Calculated properties

When orthorhombic ScZr7 [Immm] is calculated with r2SCAN, the shear modulus is 47.4 GPa, the Young's modulus is 120 GPa, the Poisson ratio is 0.26, the density is 6.04 g/cm³, the hydrostatic bulk modulus is 84.8 GPa and the universal anisotropy index is 0.30. When cubic Ni20Zn3B6 [Fm-3m] is calculated with r2SCAN, the shear modulus is 90.5 GPa, the Young's modulus is 240 GPa, the Poisson ratio is 0.33, the density is 8.49 g/cm³, the hydrostatic bulk modulus is 233 GPa and the universal anisotropy index is 0.01. When tetragonal La2AgZn4Ga3 [P-4m2] is calculated with r2SCAN, the shear modulus is 43.1 GPa, the Young's modulus is 110 GPa, the Poisson ratio is 0.27, the density is 7.17 g/cm³, the hydrostatic bulk modulus is 79.9 GPa and the universal anisotropy index is 0.41. We ran r2SCAN on tetragonal SrCaSi [P4/nmm] and found that its shear modulus is 22.6 GPa, its Young's modulus is 55.7 GPa, its Poisson ratio is 0.23, its density is 2.57 g/cm³, its hydrostatic bulk modulus is 34.5 GPa and its universal anisotropy index is 0.47. We ran r2SCAN on YTaNbIr2 [I-4m2] and found that its shear modulus is 60.7 GPa, its Young's modulus is 163 GPa, its Poisson ratio is 0.35, its density is 12.1 g/cm³, its hydrostatic bulk modulus is 177 GPa and its universal anisotropy index is 0.04. When orthorhombic La3Ni6Zn5 [Immm] is calculated with r2SCAN, the shear modulus is 25.4 GPa, the Young's modulus is 69.7 GPa, the Poisson ratio is 0.37, the density is 7.71 g/cm³, the hydrostatic bulk modulus is 89.7 GPa and the universal anisotropy index is 4.2. We ran r2SCAN on Y3Co2Ag [P4/mmm] and found that its shear modulus is 40.8 GPa, its Young's modulus is 103 GPa, its Poisson ratio is 0.27, its density is 6.50 g/cm³, its hydrostatic bulk modulus is 73.2 GPa and its universal anisotropy index is 0.06. We ran r²SCAN+rVV10 on orthorhombic Ba3SbP [Cmmm] and found that its shear modulus is 12.4 GPa, its Young's modulus is 32.5 GPa, its Poisson ratio is 0.31, its density is 4.53 g/cm³, its hydrostatic bulk modulus is 29.1 GPa and its universal anisotropy index is 0.75. When trigonal RbK2YV2O8 [P-3m1] is calculated with r2SCAN, the shear modulus is 30.1 GPa, the Young's modulus is 75.5 GPa, the Poisson ratio is 0.25, the density is 3.44 g/cm³, the hydrostatic bulk modulus is 49.6 GPa and the universal anisotropy index is 0.85. When orthorhombic SrPd2P4 [Fddd] is calculated with r2SCAN, the shear modulus is 40.1 GPa, the Young's modulus is 106 GPa, the Poisson ratio is 0.33, the density is 5.32 g/cm³, the hydrostatic bulk modulus is 102 GPa and the universal anisotropy index is 0.20. When monoclinic SrPtSb2 [P21/m] is calculated with r²SCAN+rVV10, the shear modulus is 23.2 GPa, the Young's modulus is 62.8 GPa, the Poisson ratio is 0.35, the density is 8.22 g/cm³, the hydrostatic bulk modulus is 70.5 GPa and the universal anisotropy index is 0.20. When cubic Pr3Au3Sb4 [I-43d] is calculated with r²SCAN+rVV10, the shear modulus is 44.2 GPa, the Young's modulus is 113 GPa, the Poisson ratio is 0.28, the density is 9.74 g/cm³, the hydrostatic bulk modulus is 85.4 GPa and the universal anisotropy index is 0.01. We ran r²SCAN+rVV10 on VP2S6 [P1] and found that its shear modulus is 17.3 GPa, its Young's modulus is 42.3 GPa, its Poisson ratio is 0.22, its density is 2.66 g/cm³, its hydrostatic bulk modulus is 21.2 GPa and its universal anisotropy index is 3.3. When monoclinic Ca2Ni2Ga [C2/c] is calculated with r2SCAN, the shear modulus is 30.8 GPa, the Young's modulus is 79.9 GPa, the Poisson ratio is 0.30, the density is 4.66 g/cm³, the hydrostatic bulk modulus is 65.2 GPa and the universal anisotropy index is 0.24. We ran r2SCAN on monoclinic La2Al3Ge2 [C2/m] and found that its shear modulus is 47.0 GPa, its Young's modulus is 116 GPa, its Poisson ratio is 0.23, its density is 5.33 g/cm³, its hydrostatic bulk modulus is 71.5 GPa and its universal anisotropy index is 0.38. When hexagonal CaCu4Ga [P-6m2] is calculated with r2SCAN, the shear modulus is 42.7 GPa, the Young's modulus is 112 GPa, the Poisson ratio is 0.31, the density is 6.58 g/cm³, the hydrostatic bulk modulus is 97.8 GPa and the universal anisotropy index is 0.11. When CoGeS [P21/c] is calculated with r2SCAN, the shear modulus is 103 GPa, the Young's modulus is 247 GPa, the Poisson ratio is 0.20, the density is 6.34 g/cm³, the hydrostatic bulk modulus is 138 GPa and the universal anisotropy index is 0.50. We ran r2SCAN on tetragonal Ta2Nb5Al [I4/mmm] and found that its shear modulus is 45.4 GPa, its Young's modulus is 125 GPa, its Poisson ratio is 0.38, its density is 9.93 g/cm³, its hydrostatic bulk modulus is 172 GPa and its universal anisotropy index is 0.13. When PrAgAl2 [R-3m] is calculated with r2SCAN, the shear modulus is 42.5 GPa, the Young's modulus is 109 GPa, the Poisson ratio is 0.28, the density is 6.05 g/cm³, the hydrostatic bulk modulus is 82.6 GPa and the universal anisotropy index is 0.12. When orthorhombic NbRh [Pmma] is calculated with r2SCAN, the shear modulus is 69.3 GPa, the Young's modulus is 189 GPa, the Poisson ratio is 0.37, the density is 10.4 g/cm³, the hydrostatic bulk modulus is 235 GPa and the universal anisotropy index is 0.78. When SrCa2S3 [Immm] is calculated with r2SCAN, the shear modulus is 39.6 GPa, the Young's modulus is 96.7 GPa, the Poisson ratio is 0.22, the density is 2.97 g/cm³, the hydrostatic bulk modulus is 57.8 GPa and the universal anisotropy index is 0.30. We ran r2SCAN on orthorhombic Y2Co2IrB6 [Cmmm] and found that its shear modulus is 148 GPa, its Young's modulus is 361 GPa, its Poisson ratio is 0.22, its density is 7.72 g/cm³, its hydrostatic bulk modulus is 217 GPa and its universal anisotropy index is 0.04. We ran r2SCAN on rhombohedral V2Mn3CoGa2 [R3m] and found that its shear modulus is 54.4 GPa, its Young's modulus is 141 GPa, its Poisson ratio is 0.29, its density is 7.22 g/cm³, its hydrostatic bulk modulus is 113 GPa and its universal anisotropy index is 5.0. When tetragonal CoGaSn [I4/mmm] is calculated with r2SCAN, the shear modulus is 57.7 GPa, the Young's modulus is 147 GPa, the Poisson ratio is 0.27, the density is 8.54 g/cm³, the hydrostatic bulk modulus is 105 GPa and the universal anisotropy index is 0.47. When cubic Ba2AuP [Fm-3m] is calculated with r²SCAN+rVV10, the shear modulus is 25.3 GPa, the Young's modulus is 63.6 GPa, the Poisson ratio is 0.26, the density is 6.97 g/cm³, the hydrostatic bulk modulus is 43.9 GPa and the universal anisotropy index is 0.22. When orthorhombic Nd3SbO7 [Cmcm] is calculated with r2SCAN, the shear modulus is 83.3 GPa, the Young's modulus is 213 GPa, the Poisson ratio is 0.28, the density is 6.88 g/cm³, the hydrostatic bulk modulus is 157 GPa and the universal anisotropy index is 0.07. We ran r2SCAN on CuAu-type LiBi and found that its shear modulus is 10.6 GPa, its Young's modulus is 29.1 GPa, its Poisson ratio is 0.37, its density is 7.50 g/cm³, its hydrostatic bulk modulus is 36.1 GPa and its universal anisotropy index is 2.9. In the lab, it shows a density of 7.43 g/cm³ (tetragonal, X-ray). We ran r²SCAN+rVV10 on triclinic C6H12MgO14P2 [P-1] and found that its shear modulus is 17.7 GPa, its Young's modulus is 44.0 GPa, its Poisson ratio is 0.24, its density is 2.08 g/cm³, its hydrostatic bulk modulus is 24.4 GPa and its universal anisotropy index is 2.0. We ran r2SCAN on SrCu4Sn2 [I4/mcm] and found that its shear modulus is 36.0 GPa, its Young's modulus is 94.5 GPa, its Poisson ratio is 0.31, its density is 7.43 g/cm³, its hydrostatic bulk modulus is 83.3 GPa and its universal anisotropy index is 1.0. When NiZnAl4 [I41/amd] is calculated with r2SCAN, the shear modulus is 56.9 GPa, the Young's modulus is 144 GPa, the Poisson ratio is 0.26, the density is 4.01 g/cm³, the hydrostatic bulk modulus is 102 GPa and the universal anisotropy index is 0.26. We ran r2SCAN on Be2(BO3)F [R-3c] and found that its shear modulus is 57.0 GPa, its Young's modulus is 149 GPa, its Poisson ratio is 0.31, its density is 2.24 g/cm³, its hydrostatic bulk modulus is 121 GPa and its universal anisotropy index is 4.9. We ran r2SCAN on tetragonal Sr2MgCu4Ge3 [P-4m2] and found that its shear modulus is 38.0 GPa, its Young's modulus is 97.1 GPa, its Poisson ratio is 0.28, its density is 5.91 g/cm³, its hydrostatic bulk modulus is 73.2 GPa and its universal anisotropy index is 0.30.